Calculated properties

With the free ion's multiplets, we obtain for SmTmO3 (Pnma) a free f ion's effective moment at 300 K of 1.6 μB.

Calculations on Sm<sub>3</sub>SbO<sub>3</sub> (C2/m) with the free ion's multiplets yield a free f ion's effective moment at 300 K of 1.6 μB.

Calculations on CaEuN<sub>2</sub> (C2/m) with the free ion's multiplets yield a free f ion's effective moment at 300 K of 3.1 μB.

Calculations on EuPd<sub>2</sub>Si<sub>2</sub> (I4/mmm) with the free ion's multiplets yield a free f ion's effective moment at 300 K of 3.1 μB.

Calculations on KHo<sub>2</sub>CuSe<sub>4</sub> (Cmcm) with the free ion's multiplets yield a free f ion's effective moment at 300 K of 10.5 μB.